Simulation summary

## monoclinic Ti3MoSi4 (Pm, #6)
GGA-PBE results
unit-cell parameter a: 4.979 Å
length of lattice vector b: 3.671 Å
lattice parameter c: 6.442 Å
density: 4.962 g cm⁻³
average nearest-neighbor distance: 2.477 Å
lattice angle β of the conventional cell: 90.61 deg

## LiCd5O3F5 (R3m), +1% biaxial strain in the (0001) plane
GGA-PBEsol results
electron effective mass m*: 0.25 m_e

## cubic Y4VGa12 (Im-3m, #229)
GGA-PBE results
magnetization M: 0.00 Bohr magnetons per atom

## trigonal InGa2P3 (P3m1, #156)
GGA-PBE results
ΔEf: -0.33 eV per atom

## trigonal GeBi2Sb2Te7 (P3m1, #156)
PBE0@PBE results
remark: doubtful: the step to a band edge, which was taken from another method's bands, may not hold here
calculated direct band gap: 0.910 eV

## Sb2Se2Te, isolated sheet, both in-plane lattice constants changed by -3%
HSE06@PBE results
calculated direct band gap: 1.372 eV

## Ge5Si2C (P3m1), +1.5% uniaxial strain along [11-20]
DFT-LDA results
average volume per atom: 18.7 Å3/atom

## monoclinic Sr2LaTaP4 (C2/m, #12)
GGA-PBE results
ΔEf: -1.03 eV per atom

## rhombohedral Zr3Ge3N8 (R3, #146)
r²SCAN results
remark: doubtful
directional harmonic mean hole mass ⟨1/mh*⟩⁻¹: 2.126 m_e

## rhombohedral ordered Hg0.5Zn0.5Se0.5Te0.5 (R3m, #160)
HSE results
calculated direct band gap: 0.641 eV

## hexagonal Eu2NdNi13B2 (P6/mmm, #191)
PBE+U results
unit-cell parameter a: 5.061 Å
lattice parameter c: 10.84 Å

## orthorhombic Ca2SnTiO6 (Amm2, #38)
GGA-PBE results
remark: doubtful
directional harmonic mean hole mass ⟨1/mh*⟩⁻¹: 1.510 m_e